Computed values

Formula  Space group  Method  Result
BaIrZn2  Cmcm  DFT (r2SCAN)  unscreened plasma energy of free electrons 4.00 eV; least unscreened plasma energy over polarisations 2.78 eV; lowest plasmon 10.32 eV; plasmonic quality −ε1/ε2 at 633 nm 0.29; sunlight absorbed by an opaque piece 44 %; daylight through a 10 nm film 32 %
P1 Rh5 Ti1  P4/mmm  DFT (r2SCAN)  absorption of a small sphere in water (400 to 700 nm) 7.7 μm²/μm³; absorption of a small sphere in water (700 to 1350 nm) 4.4 μm²/μm³
B3 Cl1 O9 Sr5  C2221  DFT (r2SCAN)  energy above hull 0.0 meV/atom; cohesive energy 6.11 eV/atom; density 4.09 g/cm³
C7H14ClN10O6Pr  P-1  r²SCAN+rVV10  mean Bader basin volume (Pr) 17.0 Å³; mean Bader basin volume (C) 6.3 Å³; mean Bader basin volume (O) 15.1 Å³; mean Bader basin volume (N) 13.2 Å³; mean Bader basin volume (H) 4.1 Å³; mean Bader basin volume (Cl) 31.0 Å³